Simulation summary

crystal, case, method, remark, Ru-C separation at the saddle point for the dissociating bond [angstrom], magnitude of the imaginary frequency at the transition state in the rigid-slab approximation [cm⁻¹], net atomic Bader charges summed over the adsorbate in the transition state [e], ZPE difference between transition state and initial state [eV]
reaction Ru(Me-amd)2(CO)2* → Ru(Me-amd)2(CO)* + CO* on Ru(0001) precovered with 12.6 Si per nm², "1.59 nm² cell, Me-amd: N,N'-dimethylacetamidinate", rev-vdW-DF2, the layer has a lower arrangement that the search missed; the surface itself rearranges; the layer rearranges into a lower form than its reference; the search may have missed a lower arrangement of the layer; DFT didn't follow the whole path, 3.10, 53, -2.04, -0.02